Calculated properties

Calculations on a loss peak (mostly the scissor of NH2 bonded to Si) in the infrared difference spectrum (after less before, reacting groups only, field normal to the surface, 20 cm-1 line width) of the step N-H* + MoCl5 → N-MoCl4* + HCl on NH2/NH-terminated β-Si3N4(0001) (6.0 NH2 nm⁻², 6.0 NH nm⁻²) (simulation cell of 1.5 nm²) with r²SCAN+rVV10 (remark: not checked against measurements; the product may have lower forms) yield an integrated IR intensity of a single line as high as the loss peak, per cell of 180 km/mol.
Calculations on a loss peak (mostly the bend of OH bonded to two Hf) in the infrared difference spectrum (after less before, reacting groups only, field normal to the surface, 20 cm-1 line width) of the step O-H* + HfCl4 → O-HfCl3* + HCl on hydroxyl-covered monoclinic HfO2(001) with 7.6 bridged OH groups per nm² (simulation cell of 1.1 nm²) with r²SCAN+rVV10 (remark: not checked against measurements; the product may have lower forms) yield an integrated IR intensity of a single line as high as the loss peak, per cell of 2.9 km/mol.
With r²SCAN+rVV10, we obtain for a loss peak (mostly the O-H stretch of OH bonded to Si; the higher in wavenumber of 2 such) in the infrared difference spectrum (after less before, reacting groups only, field normal to the surface, 20 cm-1 line width) of the step O-H* + SiCl4 → O-SiCl3* + HCl on a-SiO2 (4.1 OH/nm²) (simulation cell of 1.5 nm²) (remark: not checked against measurements; one small patch, and a learned potential made the glass; the product may have lower forms) an integrated IR intensity of a single line as high as the loss peak, per cell of 60 km/mol.
With r²SCAN+rVV10, we obtain for a loss peak (mostly the Si-H stretch of SiH2 bonded to Cl and Si) in the infrared difference spectrum (after less before, reacting groups only, field normal to the surface, 20 cm-1 line width) of the step SiH2Cl* → SiH* + HCl(g) (at two bonded surface atoms (Si-SiH2Cl and Si-H)) on otherwise H-terminated Si(110) (simulation cell of 1.3 nm²) (remark: not checked against measurements; this method's intensities are noisy on Si and Ge, and weak ones by twofold or more; the product may have lower forms) an integrated IR intensity of a single line as high as the loss peak, per cell of 3.7 km/mol.
Calculations on a loss peak (mostly the symmetric Ge-H stretch of GeH3 bonded to Ge) in the infrared difference spectrum (after less before, reacting groups only, field normal to the surface, 20 cm-1 line width) of the step GeH3* → GeH* + H2(g) (at the two atoms of one dimer (Ge-GeH3 and Ge-H)) on Ge(001)-(2×1) surface terminated with hydrogen except at the reaction site (simulation cell of 2.6 nm²) with r²SCAN+rVV10 (remark: not checked against measurements; this method's intensities are noisy on Si and Ge, and weak ones by twofold or more; the product may have lower forms) yield an integrated IR intensity of a single line as high as the loss peak, per cell of 43 km/mol.
Calculations on a loss peak (mostly the O-H stretch of OH bonded to two Al) in the infrared difference spectrum (after less before, reacting groups only, field normal to the surface, 20 cm-1 line width) of the step O-H* + SiH2Cl2 → O-SiH2Cl* + HCl on OH-terminated α-Al2O3(0001) with 15.3 bridging OH nm⁻² (simulation cell of 1.4 nm²) with r²SCAN+rVV10 (remark: not checked against measurements; the product may have lower forms) yield an integrated IR intensity of a single line as high as the loss peak, per cell of 25 km/mol.